## substrate-free Hf₀.₅Zr₀.₅O₂ film with a thickness of 8 cation layers, cut parallel to the (010) plane of the polar Pca21 crystal, c-axis polarization, alternating hafnium and zirconium planes, H₂O uptake of 2 per 27 Å² per side
LDA on r2SCAN+rVV10 geometries results
remark: not checked against measurements
energy relative to the bulk monoclinic (P21/c) phase and free H2O at 0 K: -44.0 meV per cation
energy of the crystal that it was cut from relative to the bulk monoclinic (P21/c) phase: 43.3 meV per cation

## free-standing (112) slab of tetragonal (P42/nmc) HfO₂ with 8 cation layers, Miller indices referred to a 3.6 × 3.6 × 5.2 Å cell, 1 H₂O adsorbed per 36 Å² surface cell on each side
r2SCAN+rVV10 results
remark: not checked against measurements; it may have no barrier to the lower form; only metastable
energy relative to the bulk monoclinic (P21/c) phase and free H2O at 0 K: 384.1 meV per cation
energy above the lowest structure found for this film: 24 meV per cation

## a free-standing (100) film of 4 cation layers cut from polar orthorhombic (Pca21) ZrO2, polar axis c, with 2 H2O taken up on each face per 26 Å² cell
one-shot HSE06 on r2SCAN+rVV10 orbitals and geometries results
remark: not checked against measurements
energy relative to the bulk monoclinic (P21/c) phase and free H2O at 0 K: 59.3 meV per cation
energy of the crystal that it was cut from relative to the bulk monoclinic (P21/c) phase: 62.4 meV per cation